Compound; Space group; Case; Method; Result
C8H2F4O4; C2/m; -; rVV10; "density 1.882 g cm⁻³; average nearest-neighbour interatomic distance 1.255 Å; lattice parameter a 8.717 Å; b lattice parameter 9.924 Å; lattice parameter c 4.876 Å; β (conventional cell) 94.98 °"
Heusler MnCo2Si; Fm-3m; -1.2% biaxial strain in the (001) plane; PBEsol; "density 7.851 g cm⁻³; average nearest-neighbour interatomic distance 2.399 Å; shortest Si nearest-neighbour distance 2.399 Å; longest Si–X distance (X = first-shell neighbor) 2.399 Å; perpendicular strain ε⊥ along the (001) normal 1.392 %"